First-principles data

Q: What does r²SCAN+U give for In$_2$CrF$_6$ (P$\bar{1}$)?
A: The band gap pressure coefficient is 16.4 meV/GPa, the computed volumetric deformation potential of the energy gap is -0.51 eV, the computed volume deformation potential of the minimum direct band gap is -0.53 eV, the d ln μ/d ln V of the magnetic moment μ is 0.02 and the K is 31.3 GPa.

Q: What does r²SCAN+rVV10 give for indium monosulfide (P6$_3$/mmc)?
A: The band gap pressure coefficient is -11.5 meV/GPa, the computed volumetric deformation potential of the energy gap is 0.33 eV, the computed volume deformation potential of the minimum direct band gap is 0.33 eV and the K is 28.8 GPa.

Q: What does DFT (r2SCAN) give for double perovskite Sr$_2$DyRuO$_6$ (remark: 4f levels left out; 4f moments left out)?
A: The band gap pressure coefficient is -4.7 meV/GPa, the computed volumetric deformation potential of the energy gap is 0.72 eV, the computed volume deformation potential of the minimum direct band gap is 0.62 eV, the d ln μ/d ln V of the magnetic moment μ is 0.11 and the K is 152 GPa.

Task: estimate the DFT (r2SCAN) result for RhGeSe (P2$_1$).
Answer: band gap pressure coefficient 3.9 meV/GPa, computed volumetric deformation potential of the energy gap -0.51 eV, computed volume deformation potential of the minimum direct band gap -0.93 eV and K 129 GPa

Task: estimate the DFT (r2SCAN) result for rubidium carbonate (P2$_1$/c).
Answer: band gap pressure coefficient 337 meV/GPa, computed volumetric deformation potential of the energy gap -6.31 eV, computed volume deformation potential of the minimum direct band gap -6.40 eV and K 18.7 GPa

Task: estimate the DFT (r2SCAN) result for Ca2MgMoO6 (P21/c).
Answer: band gap pressure coefficient 11.3 meV/GPa, computed volumetric deformation potential of the energy gap -1.67 eV, computed volume deformation potential of the minimum direct band gap -0.91 eV and K 149 GPa

Q: What does DFT (r2SCAN) give for MgNbVO$_6$ (P4$_2$nm)?
A: The band gap pressure coefficient is 5.8 meV/GPa, the computed volumetric deformation potential of the energy gap is -1.06 eV and the K is 183 GPa.

Task: estimate the DFT (r2SCAN) result for CaSi$_6$N$_8$ (Imm2).
Answer: band gap pressure coefficient -14.6 meV/GPa, computed volumetric deformation potential of the energy gap 1.87 eV, computed volume deformation potential of the minimum direct band gap 1.65 eV and K 128 GPa

Task: estimate the DFT (r2SCAN) result for Y$_2$MnS$_4$ (Fd$\bar{3}$m).
Answer: band gap pressure coefficient -47.2 meV/GPa, computed volumetric deformation potential of the energy gap 3.17 eV, computed volume deformation potential of the minimum direct band gap 3.17 eV, d ln μ/d ln V of the magnetic moment μ 0.06 and K 67.2 GPa

Task: estimate the r²SCAN+U result for Ba$_2$Nb$_3$WO$_{12}$ (R$\bar{3}$m).
Answer: band gap pressure coefficient 23.1 meV/GPa, computed volumetric deformation potential of the energy gap -2.23 eV, computed volume deformation potential of the minimum direct band gap -2.42 eV, d ln μ/d ln V of the magnetic moment μ 0.05 and K 96.6 GPa

Task: estimate the DFT (r2SCAN) result for Na$_2$Ba$_4$W$_2$O$_{11}$ (Amm2).
Answer: band gap pressure coefficient -5.1 meV/GPa, computed volumetric deformation potential of the energy gap 0.38 eV, computed volume deformation potential of the minimum direct band gap -0.70 eV and K 74.6 GPa

Q: What does r²SCAN+rVV10 give for BaCd$_2$P$_2$ (P$\bar{3}$m1)?
A: The band gap pressure coefficient is 39.6 meV/GPa, the computed volumetric deformation potential of the energy gap is -2.33 eV, the computed volume deformation potential of the minimum direct band gap is -3.64 eV and the K is 58.7 GPa.